Simulation summary

1. gas-phase reaction MoH2Cp2 + cyclo[OSiH2OSiH2] → MoH(OSiH2OSiH3)Cp2, second reactant: a molecular model of a siloxane ring of two Si; surface modeled: silica: PBE0-D3(BJ)//ωB97X-D3(BJ) (remark: not checked against measurements) molar reaction enthalpy Δ_rH at T = 298 K -24.5 kJ/mol